First-principles data

Task: estimate the r2SCAN meta-GGA result for the (01-12) surface of ScAlO3 (space group R3c, #161).
Answer: γ_surf 1.64 J/m²

Task: estimate the HSE06+D3 result for CaIn2Se4 (space group Fddd, #70).
Answer: computed minimum vertical gap between the valence and conduction bands 2.55 eV, computed E_gap with SO coupling 2.46 eV, mass density 5.28 g/cm^3 and energy above the convex hull of competing phases 10 meV atom⁻¹

Q: What does r2SCAN+rVV10 give for Tl2TiO5 (space group Pnma, #62)?
A: The E_f is -1.81 eV/atom.

Q: What does HSE06+D3 give for Pt2BP7F24 (space group R3m, #160)?
A: The mass density is 3.16 g/cm^3.